| formula | symmetry | system | theory | remark | result |
|---|---|---|---|---|---|
| ReMo2Mn | No. 216 | - | r2SCAN+SOC | not the ground state; doubtful | density of states within about 0.2 eV of the Fermi level 0.538 states/eV per atom; largest spin moment on one atom 3.191 μB; largest orbital moment on one atom, in size 0.066 μB |
| AuInAg | No. 166 | - | WC | - | density of states within about 0.2 eV of the Fermi level 0.350 states/eV per atom |
| Cu3S2 | No. 155 | in the unit cell of Pd3S2 | rSCAN | - | density of states within about 0.2 eV of the Fermi level 1.047 states/eV per atom |
| LaYPt2 | Amm2 | - | WC | - | density of states within about 0.2 eV of the Fermi level 0.673 states/eV per atom; mean Fermi velocity 4.798 10⁵ m/s |
| TiAl7 | No. 225 | - | rSCAN | - | density of states within about 0.2 eV of the Fermi level 0.615 states/eV per atom |
| ZnTaF6 | No. 149 | - | PBEsol | doubtful: a missing or small moment may come from starting with too little spin, or none | density of states within about 0.2 eV of the Fermi level 1.139 states/eV per atom |
| VCu | No. 221 | in the unit cell of VRu | r²SCAN | - | density of states within about 0.2 eV of the Fermi level 0.841 states/eV per atom; mean Fermi velocity 2.027 10⁵ m/s |
| MoSi3C4 | No. 8 | - | optB88-vdW | - | density of states within about 0.2 eV of the Fermi level 0.305 states/eV per atom |